Task: estimate the r2SCAN ΔSCF on r2SCAN+rVV10 geometries result for a C atom (bonded to O and Mo; one of 4 alike) of intact adsorbed Mo(CO)6 on clean (110)-oriented NiAl surface (coverage 1.08 × 10¹⁴ cm⁻²) (remark: not checked against measurements; at best metastable, as a reacted form is lower).
Answer: C 1s core-level shift (work function of the adsorbate-free surface added) with respect to C bound to O and Mo in gaseous molybdenum hexacarbonyl -2.35 eV, initial-state part of the C 1s shift (relative to C bonded to O and Mo in gaseous hexacarbonylmolybdenum, after adding the adsorbate-free surface's work function) 0.35 eV and final-state (screening) part of the C 1s shift (relative to C bonded to O and Mo in gaseous hexacarbonylmolybdenum, after adding the adsorbate-free surface's work function) -2.70 eV